Calculated properties

According to r²SCAN, Ge on Zr's site in monoclinic ZrO2 (P21/c) (in its lowest form at each charge) (remark: not checked against measurements) has a transition level above valence band (0/-2) of 3.04 eV, a pressure coefficient of the transition level's height above the valence band (0/-2) of 46 meV/GPa and a pressure coefficient of the transition level's depth below the conduction band (0/-2) of -45 meV/GPa.
At the ωB97M-V/SMD//B3LYP-D4 with 12 explicit outer waters level, the reaction of [Fe(H2O)6]³⁺ with C4H4NO2⁻ in water to give [Fe(C4H5NO2)(OH)(H2O)4]²⁺ and H2O (ligand, in any protonation state: succinimidate) (remark: this method missed its lab check; the method's mean absolute error on like measurements is 1.8 log units; a structure keeps a stray imaginary mode) shows a log10 of the binding constant at 25 °C of 6.2 and a standard Gibbs energy of reaction at 25 °C of -35.5 kJ/mol.
According to r²SCAN, antipolar orthorhombic (Pbca) ZrO2 with Er on 18.8% of the cation sites and compensating vacancies on 4.69% of the O sites (stress-free, one quasi-random Zr26Er6O61 cell) (remark: not checked against measurements; the antipolar phase is strongly distorted; a more distorted form of the stress-free antipolar phase is lower) has a shortest edge of the pseudocubic cell of 5.109 Å, a middle edge of the pseudocubic cell of 5.169 Å and a longest edge of the pseudocubic cell of 5.263 Å.
According to one-shot HSE06 on r2SCAN+rVV10 orbitals and geometries, a free-standing (100) slab of polar orthorhombic (Pca21) HfO2 with 4 cation layers (polar axis [001], no adsorbates) (remark: not checked against measurements) has a surface energy (mean of both faces) of 1.49 J/m2, an energy relative to the bulk monoclinic (P21/c) phase of 657.7 meV per cation and an energy of the crystal that it was cut from relative to the bulk monoclinic (P21/c) phase of 71.9 meV per cation.
According to r2SCAN with semicore states, an O atom (bonded to 1 In, 1 Ga and 2 Zn at 1.92 to 2.22 Å) in amorphous phase of In-Ga-Zn-O with 3:1:2 cation stoichiometry (sample 6, generated by quenching, no defect introduced) (remark: such values missed their lab check; a learned potential made the glass) has a quadrupole coupling C_Q of ¹⁷O of 3.09 MHz.
At the rev-vdW-DF2 level, the reaction Co(CH2CHCH2)* → Co* + CH2CHCH2* on Co/Si-terminated CoSi(100) (remark: this method puts whole depositions too far uphill) shows a reaction energy (each species adsorbed separately) of 0.59 eV.
At the transition-state theory on RPBE//r2SCAN+rVV10 level, the reaction SiH4(g) + Cl* → SiH3* + HCl(g) (exchange with a surface group; the two bonds swap partners) at a surface Ge atom next to Ge on Si(001) surface with a 2×1 surface unit cell and Cl termination (2.36 nm² supercell) (remark: not checked against measurements; other bonds change too) shows a log10 of the rate of crossing the barrier in s⁻¹ (from the gas at 1 Torr, per free site, 400 °C) of -14.7, a log10 of the rate of crossing the barrier in s⁻¹ (from the gas at 1 Torr, per free site, 600 °C) of -10.5, a log10 of the rate of crossing the barrier in s⁻¹ (from the gas at 1 Torr, per free site, 800 °C) of -7.9 and a log10 of the rate of crossing the barrier in s⁻¹ (from the gas at 1 Torr, per free site, 1000 °C) of -6.1.
According to transition-state theory on ωB97M-V//r2SCAN+rVV10, the reaction O-H* + Hf(NMe2)4 → O-Hf(NMe2)3* + HNMe2 (Hf(NMe2)4 = tetrakis(dimethylamido)hafnium) at a full inhibitor layer of (dimethylamino)trimethylsilane (bound by SiMe3(NMe2) + H* → SiC3H9* + C2H7N; 0.7 per nm²) on methylated a-SiO2 representing SiOCH, with surface densities of 2.8 nm⁻² for Si-CH3 and 1.4 nm⁻² for OH (1.45 nm² slab cell, gas phase at 10 Pa) (remark: not checked against measurements; one patch of a glass that a learned potential made; the slab may have a lower form; with estimated vibrations) has a Arrhenius activation energy of desorption of the gaseous product (250 °C) of 0.57 eV and a log10 of the rate constant of desorption of the gaseous product in s⁻¹ (250 °C) of 12.3.